Cu(Me-amd) adsorbed on Al-terminated θ-CuAl2(001) precovered with 21.9 Cu per nm², 1.46 nm² cell, Me-amd: N,N'-dimethylacetamidinate by rev-vdW-DF2 (remark: the surface itself rearranges; the layer rearranges into a lower form than its reference; an adsorbed state may be short-lived; the layer has a lower arrangement that the search missed; the layer is metastable) → adsorption-induced work function change -0.87 eV, maximum harmonic vibrational wavenumber of the adsorbate 3061 cm⁻¹
HMDS adsorption on bare Al(111), non-dissociative adsorption, θ = 0.91 nm⁻² by r²SCAN+rVV10 → work function change upon adsorption -0.07 eV